Simulation summary

Calculations on Cd<sub>2</sub>BaGe<sub>2</sub> (I4/mmm) with phonons alone in r2SCAN, at 300 K yield an electron MFP at 300 K from r²SCAN of 8.6 nm.
With phonons alone in r2SCAN, at 300 K, we obtain for SrMg4Sb (Cmcm) an electron MFP at 300 K from r²SCAN of 12.1 nm.
Calculations on InTi<sub>2</sub>H<sub>2</sub> (I4/mmm) with phonons alone in r2SCAN, at 300 K yield an electron MFP at 300 K from r²SCAN of 4.9 nm.
With phonons alone in r2SCAN, at 300 K, we obtain for Rh<sub>2</sub>KB<sub>2</sub> (I4/mmm) an electron MFP at 300 K from r²SCAN of 11.1 nm.
With phonons alone in r2SCAN, at 300 K, we obtain for Mg3In (R-3m) an electron MFP at 300 K from r²SCAN of 12.8 nm.
Calculations on Zn<sub>5</sub>Ni<sub>3</sub> (Cmmm) with phonons alone in r2SCAN, at 300 K yield an electron MFP at 300 K from r²SCAN of 12.2 nm.
With phonons alone in r2SCAN, at 300 K, we obtain for Ga<sub>2</sub>La (P6/mmm) an electron MFP at 300 K from r²SCAN of 4.0 nm.
Calculations on Ti2GaC MAX phase (P63/mmc) with phonons alone in r2SCAN, at 300 K yield an electron MFP at 300 K from r²SCAN of 11.7 nm.
With phonons alone in r2SCAN, at 300 K, we obtain for Tl<sub>2</sub>Au (I4/mcm) an electron MFP at 300 K from r²SCAN of 4.1 nm.
With phonons alone in r2SCAN, at 300 K, we obtain for Ag<sub>2</sub>Th (P6/mmm) an electron MFP at 300 K from r²SCAN of 9.5 nm.
Calculations on θ-Ga<sub>2</sub>Cu with phonons alone in r2SCAN, at 300 K yield an electron MFP at 300 K from r²SCAN of 14.1 nm.
With phonons alone in r2SCAN, at 300 K, we obtain for CsIr2P2 (I4/mmm) an electron MFP at 300 K from r²SCAN of 13.8 nm.